At the rev-vdW-DF2 level, the band of the Si-O stretch of OH bonded to Si (2 modes per cell) at the reacting site before the step O-H* + (O)2Hf(NEtMe)2* → (O)3Hf(NEtMe)* + HNEtMe (earlier: Hf(NEtMe)4 binds at O-H and loses NEtMe as HNEtMe, then the grafted group loses NEtMe as HNEtMe to another O-H) on a-SiO2 with 4.1 surface OH sites per nm² (1.5 nm² cell) (remark: such values missed their lab check in r2SCAN+rVV10; one small patch, and a learned potential made the glass) shows an intensity-weighted average harmonic wavenumber of 963 cm-1.